Within r2SCAN, an O atom (bonded to 1 Ga and 2 Zn; 1.80 Å from the defect) at interstitial H (charge -1; as a hydroxyl; nearest metals Zn at 2.5 Å, Zn at 2.6 Å, Ga at 2.7 Å, In at 2.9 Å and Zn at 3.0 Å) in amorphous phase of In-Ga-Zn-O with 1:1:2 cation stoichiometry (remark: not checked against measurements; a learned potential made the glass; metals trap two of the electrons, and in HSE06 such forms are almost never as stable as charge +1; includes a lasting rearrangement of the glass; without the cell's charged background, about 0.2 eV higher per unit of positive charge; with the core hole its sign may differ) is found to have an O 1s XPS binding energy shift (initial-state approximation) referenced to the mean of all O sites in the defect-free film of 0.12 eV and an initial-state contribution to the O 1s binding energy shift, referenced to the same atom with no defect present of 0.39 eV. An O atom (bonded to 4 Zn; 3.37 Å from the defect) at an O vacancy holding two H (charge 0; as two H on metals; the missing O was bonded to 3 In and 1 Zn; nearest metals In at 2.0 Å, In at 2.1 Å, Zn at 2.5 Å, In at 2.6 Å and Zn at 3.2 Å) in amorphous phase of In-Ga-Zn-O with 2:1:3 cation stoichiometry was studied in r2SCAN (remark: not checked against measurements; a learned potential made the glass; with the core hole its sign may differ), where its O 1s XPS binding energy shift (initial-state approximation) referenced to the mean of all O sites in the defect-free film equals -0.13 eV and its initial-state contribution to the O 1s binding energy shift, referenced to the same atom with no defect present equals -0.08 eV. Within r2SCAN, an O atom (bonded to 1 In, 1 Ga and 2 Zn; 2.60 Å from the defect) at an O vacancy holding one H (charge -1; as H on metal; the missing O was bonded to 1 In, 1 Ga and 2 Zn; nearest metals Ga at 1.7 Å, Zn at 1.9 Å, In at 2.1 Å, Zn at 2.2 Å and Zn at 3.4 Å) in a-InGaZnO₄ model prepared by cooling at 270 K/ps (remark: not checked against measurements; a learned potential made the glass; metals trap two of the electrons, and in HSE06 such forms are almost never as stable as charge +1; without the cell's charged background, about 0.2 eV higher per unit of positive charge; with the core hole its sign may differ) is found to have an O 1s XPS binding energy shift (initial-state approximation) referenced to the mean of all O sites in the defect-free film of 0.18 eV and an initial-state contribution to the O 1s binding energy shift, referenced to the same atom with no defect present of -0.16 eV. An O atom (bonded to 2 In and 1 Zn; 2.80 Å from the defect) at an O vacancy holding one H (charge -1; as H on metal; the missing O was bonded to 1 In and 3 Zn; nearest metals Zn at 1.7 Å, Zn at 1.9 Å, In at 2.0 Å, Zn at 2.1 Å and Zn at 3.3 Å) in amorphous phase of In-Ga-Zn-O with 3:1:2 cation stoichiometry was studied in r2SCAN (remark: not checked against measurements; a learned potential made the glass; it may ionize in a larger cell; metals trap two of the electrons, and in HSE06 such forms are almost never as stable as charge +1; without the cell's charged background, about 0.2 eV higher per unit of positive charge; with the core hole its sign may differ), where its O 1s XPS binding energy shift (initial-state approximation) referenced to the mean of all O sites in the defect-free film equals 0.05 eV and its initial-state contribution to the O 1s binding energy shift, referenced to the same atom with no defect present equals -0.06 eV.